Crystal, Symmetry, Method, Remark, Elastic constant C44 [GPa], ν (Hill average), Polycrystalline P-wave velocity [km s⁻¹], Polycrystalline shear wave velocity [km s⁻¹], Debye temperature from elastic constants [K]
beryllium magnesium telluride BeMg₆Te₇, #146, PET-OMAD-S (machine-learned potential), -, 11.88, 0.338, 3.749, 1.854, 196.3
lithium strontium ruthenium oxide LiSr₂RuO₆, #87, GGA-PBEsol, doubtful, 28.21, 0.331, 5.215, 2.623, 386.1
intermetallic TaMo₂, #194, MACE-MPA-0 (machine-learned potential), -, 39.12, 0.393, 4.883, 2.053, 270.4
intermetallic La₆Co₂Mn, #162, GGA-PBEsol, -, 7.09, 0.336, 2.466, 1.225, 134.2